Simulation summary

## HfIr2In (I4/mmm)
r2SCAN+SOC results
volume per atom: 16.8 Å3/atom